Simulation summary

With HISS, we obtain for an As dangling bond (backed by one As, one Ga and one In) with added OH near the interface of Al2O3 on As-terminated In0.5Ga0.5As(001) (at a depth of 0.9 Å in In0.5Ga0.5As, measured from interface 1 between its upper As-terminated (001) face and Al2O3) (remark: one site in one model; the site was built around H, so may be tight; a lower structure may be missing; the passivant doesn't stay bonded at the defect; the defect moves or rebonds away from this site; not checked against measurements) a passivation reaction energy (negative if exothermic) exchanging atoms with O2 molecules and H2 molecules (Fermi level at mid-gap of In0.5Ga0.5As) of -3.68 eV and a passivation reaction energy (negative if exothermic) from H2O, releasing 1/2 H2 (Fermi level at mid-gap of In0.5Ga0.5As) of -0.93 eV.